{"compound": "trigonal Cu2MgBaSi2", "space_group": "P-3m1, trigonal", "method": "r2SCAN meta-GGA", "mean Bader charge (Ba) [e]": 1.19, "mean Bader charge (Mg) [e]": 1.62, "mean Bader charge (Cu) [e]": -0.58, "mean Bader charge (Si) [e]": -0.82}